Computed values

With DFT-PBEsol, we obtain for Sn2GeSi [P3m1, No. 156] a Debye characteristic temperature from elastic data of 251.4 K.
Calculations on FrAgCu2TeSe [Cm] (1 + 1 superlattice) with DFT-PBEsol yield a harmonic mean of the directional hole effective masses of 0.497 m_e, a G_VRH of 7.84 GPa, a Young's modulus (Voigt–Reuss–Hill average) of 20.29 GPa, an ω_max(Γ) of the simulation cell of 311.4 1/cm, a VRH Poisson's ratio of 0.294 and an aggregate compressional wave velocity V_P of 2.195 km s⁻¹.
With DFT-PBEsol, we obtain for MgZrPdGa [F-43m] (remark: without LO-TO splitting) a highest-frequency Γ mode without LO–TO splitting of 259 1/cm.
Calculations on Au3Sn6BiSb2 [C2/m, No. 12] (+0.75% uniaxial strain along [001]) with DFT-PBEsol (remark: without LO-TO splitting) yield a highest-frequency Γ mode without LO–TO splitting of 130 1/cm.